Simulation summary

- (100)-oriented Mg4AgCu surface (space group I422), d_slab = 16.2 Å: HISS (remark: doubtful: it includes the strain energy of another functional's geometry) surface energy 1.00 J/m2